First-principles data

TiSnCl6 (R3) / a fit to the RPA's screening (on r²SCAN's bands) / inverse screening length 1.19 Å⁻¹
BaLa2CuO5 (Pnma), temperature: 300 / Boltzmann equation in PET-OMat, on a structure that the potential relaxed and DFT didn't / mean lattice thermal conductivity κL at room temperature (BTE, machine learning potential) 1.27 W/mK / lattice contribution to the thermal conductivity at room temperature, maximum over all directions (Boltzmann transport, machine-learnt potential) 1.51 W/mK / min. principal κL (300 K, BTE, MLIP) 1.01 W/mK / max-to-min anisotropy ratio of the phonon thermal conductivity at room temperature from BTE calculations with a machine-learned force field 1.50 / mean phonon thermal conductivity κph at room temperature for isotopically pure material (Boltzmann transport, machine-learned force field) 1.27 W/mK / mode-averaged relative phonon linewidth ⟨Γ/ω⟩ (MLFF + BTE, 300 K) 5.64 %
MoBO3 (R-3c), temperature: 300 / r²SCAN+U / r2SCAN+U BTE 4ph share of heat-carrying phonon scattering at room temperature 3.1 % / thermal-conductivity-weighted median phonon mean free path Λ50 at room temperature (Boltzmann transport, r2SCAN with Hubbard U) 94.1 nm
NiTi2O5 (Cmcm), (001) face / r²SCAN / specific surface energy 0.97 J/m2
K2Cu3Se3 (Cmc21) / r²SCAN+rVV10 / average volume per atom 26.7 Å3/atom
Ag2PdO3 (R32), (10-11) face / r²SCAN (remark: may be polar) / specific surface energy 0.83 J/m2
Fe2Ni (P-3m1) / r²SCAN / average volume per atom 11.5 Å3/atom
Sc4NiB6 (Cmmm), spin-orbit: if heavy / r²SCAN / r2SCAN electron-phonon resistivity at room temperature in the lowest-resistivity direction, including any SOC correction 9.79 μΩ-cm / resistivity anisotropy ρ_max/ρ_min (r2SCAN, with any spin-orbit correction) 4.18 / resistivity due to phonon scattering at 77 K, calculated with Ziman's formula 1.00 μΩ-cm / temperature coefficient of the phonon-limited resistivity at room temperature (r2SCAN, with any spin-orbit correction) 0.481 % per K / Drude relaxation time at room temperature (r2SCAN, with any spin-orbit correction) 16.0 fs / r2SCAN plasma energy including any spin-orbit correction 4.55 eV
NaB12 (I-42m) / r²SCAN / net spin moment 0.00 μB/atom
TiTa2B3 (Cmcm) / r²SCAN+D4 / net spin moment 0.00 μB/atom
MgHf3S6 (C2/m), (001) face / r²SCAN+rVV10 / vacuum work function 3.58 eV
cubic perovskite BaNbO3 / r²SCAN / calculated electronic band gap 0.00 eV